Computed values

formula, case, functional, result
gaseous RuH(CO)4, name: tetracarbonylhydridoruthenium, ωB97M-V//ωB97X-D3(BJ), Ru 4d share of the orbital emptied by vertical ionization 38 %; C 2p share of the orbital emptied by vertical ionization 26 %; O 2p share of the orbital emptied by vertical ionization 12 %; C 2s share of the orbital emptied by vertical ionization 12 %; share of the orbital emptied by vertical ionization that lies outside the free atoms' occupied shells 7 %; root-mean-square radius of the orbital emptied by vertical ionization 1.8 Å
gaseous Ru(OAc)3, name: tris(acetato)ruthenium, ωB97M-V//ωB97X-D3(BJ), Ru 4d share of the orbital emptied by vertical ionization 87 %; O 2p share of the orbital emptied by vertical ionization 7 %; C 2p share of the orbital emptied by vertical ionization 5 %; root-mean-square radius of the orbital emptied by vertical ionization 1.3 Å